At the SevenNet-0 (machine-learned potential) level, HfTa3O8 (P4/mmm) shows an E_form of -2.7 eV atom⁻¹. According to DFT (LDA), Ba2TiSnO6 (P4/mmm) has a harmonic mean of the directional hole effective masses of 1.028 m_0. At the vdW-DF-C09 level, KLi2AuO2 (Imm2) (remark: doubtful: it relaxed to a cell whose proportions differ from the given one's by over 8%) shows an E_form of -1.1 eV atom⁻¹. At the revPBE level, TaGe (F-43m) (remark: without LO-TO splitting) shows a highest-frequency Γ mode without LO–TO splitting of 241 cm^-1. According to PBE+D3(BJ), MoVS3Se (P3m1) has a DOS near E_F (about ±0.2 eV) of 0.353 states/eV per atom, a spin polarization ratio near the Fermi energy of -43.60 % and a largest atomic spin magnetic moment of 0.681 μB. At the PBE+U level, Gd3Fe11B4 (P6/mmm) shows an E_form of -0.2 eV atom⁻¹. At the PBE+D3(BJ) level, NbMo2ReS8 (P3m1) shows a mean atomic volume of 17 A^3/atom. According to HSE03, CsVI3 (P63/mmc) (ferromagnetic order) has a largest atomic spin magnetic moment of 2.675 μB. Experimentally, CsVI3 (CsNiCl3 type, P63/mmc) has an ordered moment of 1.6 μB (for V, extrapolated to 0 K). According to DFT-r2SCAN, CuAu-ordered Ga2SbAs ((100)-plane biaxial strain: +2.25%, cell clamped out of plane) has a lowest zone-center optical phonon frequency (negative if imaginary) of 70.63 cm^-1. At the DFT-PBEsol level, AgCl (P63mc) shows a theoretical smallest valence-to-conduction band gap at the same k-point of 1.044 eV. As measured, AgCl (Fm-3m) has a smallest direct gap of 5.15 eV. According to DFT-PBE, FeNiB2 (Pmn21) (+6.75% shear, axes [001] and [010]) (remark: doubtful) has a DOS near E_F (about ±0.2 eV) of 0.404 states/eV per atom. According to DFT-PBEsol, HfSiO4 (F-43m) (in the TiSiO4 lattice) has an average nearest-neighbor distance of 1.618 Å and a ⟨d⟩ from the Hf site to its 4 NNs of 1.854 Å.